First-principles data

r²SCAN on r²SCAN+rVV10 geometries predicts that a surface Co atom (bonded to 9 Co, and to S of the adsorbate; 0.1 Å above the adsorbate-free surface's top heavy atom; one of 3 alike) beside reacted SOCl2 (split into S (on Co), O (on Co) and 2 × Cl (on Co)) on adsorbate-free Co(0001) (coverage 1.19 per nm²) (remark: other products may be lower) has an initial-state Bader charge of Co (no core hole) of 0.14 e, a Bader charge of Co with the core hole (hole charge included) of 0.00 e, a site-resolved Co spin moment in the electronic ground state of 1.78 Bohr magnetons, a spin moment on the cobalt atom in the core-hole final state of 0.45 Bohr magnetons and a range (max − min) of Co 2p3/2 shifts over like atoms in the initial-state approximation of 0.06 eV.

r2SCAN gives Co_i in ZrC in Fm-3m a Bader charge on Co of 0.25 e, a μ(Co) of 1.45 Bohr magnetons, a relaxation volume ΔV_rel of 15.9 Å^3, a minimum Co-C distance of 2.02 Å and a minimum Co-Zr distance of 2.32 Å.